Q: What does HSE06 give for interstitial C in HfZrO4 (Cmmm)?
A: The r_min(C–O), charge state q = +4 is 1.40 Å and the r_min(C–O), charge state q = -2 is 1.54 Å.

Q: What does r2SCAN give for an interstitial C atom in tetragonal TiPbO3?
A: The r_min(C–O), charge state q = +4 is 1.28 Å, the r_min(C–O), charge state q = +2 is 1.30 Å, the r_min(C–O), charge state q = 0 is 1.27 Å, the r_min(C–O), charge state q = -1 is 1.34 Å and the r_min(C–O), charge state q = -2 is 1.40 Å.

Q: What does DD-RSH-CAM give for C substituting for Ba in tetragonal TiBaO3 (remark: the perfect host is probably unstable at 0 K)?
A: The r_min(C–O), charge state q = +2 is 1.26 Å, the carbon displacement from the lattice site in the +2 charge state is 1.71 Å, the r_min(C–O), charge state q = 0 is 1.34 Å and the carbon displacement from the lattice site in the 0 charge state is 1.34 Å.

Q: What does HSE06 give for C on W's site in WO3 (P21/c)?
A: The r_min(C–O), charge state q = +2 is 1.25 Å, the carbon displacement from the lattice site in the +2 charge state is 1.50 Å, the r_min(C–O), charge state q = -2 is 1.26 Å and the carbon displacement from the lattice site in the -2 charge state is 1.25 Å.

Q: What does DD-RSH-CAM give for C substituting for O in B-Ta2O5 (C2/c) (Wyckoff position 8f, coordinated by 2 Ta at 1.92 Å on average) (remark: this charge state isn't settled)?
A: The r_min(C–O), charge state q = +6 is 1.25 Å, the carbon displacement from the lattice site in the +6 charge state is 1.60 Å, the r_min(C–O), charge state q = +4 is 1.26 Å, the carbon displacement from the lattice site in the +4 charge state is 1.63 Å, the r_min(C–O), charge state q = +2 is 1.26 Å and the carbon displacement from the lattice site in the +2 charge state is 0.88 Å.

Task: estimate the r2SCAN result for C on O's site in hexagonal La2O3 (P-3m1) (on the 1a site with 6 La + 6 O neighbours at a mean 2.94 Å).
Answer: r_min(C–O), charge state q = +6 1.29 Å, carbon displacement from the lattice site in the +6 charge state 0.78 Å, r_min(C–O), charge state q = +4 1.31 Å, carbon displacement from the lattice site in the +4 charge state 0.39 Å, r_min(C–O), charge state q = +2 1.32 Å and carbon displacement from the lattice site in the +2 charge state 0.05 Å

Q: What does r2SCAN give for C substituting for O in normal spinel Al2MgO4 (remark: this charge state isn't settled)?
A: The r_min(C–O), charge state q = +4 is 1.30 Å, the carbon displacement from the lattice site in the +4 charge state is 1.53 Å, the r_min(C–O), charge state q = +3 is 1.43 Å, the carbon displacement from the lattice site in the +3 charge state is 1.34 Å, the r_min(C–Mg), charge state q = +1 is 2.15 Å and the carbon displacement from the lattice site in the +1 charge state is 0.19 Å.

Q: What does HSE06 give for an interstitial C atom in rutile SnO2 (P4_2/mnm) (remark: this charge state isn't settled)?
A: The r_min(C–O), charge state q = +4 is 1.29 Å and the r_min(C–O), charge state q = +2 is 1.41 Å.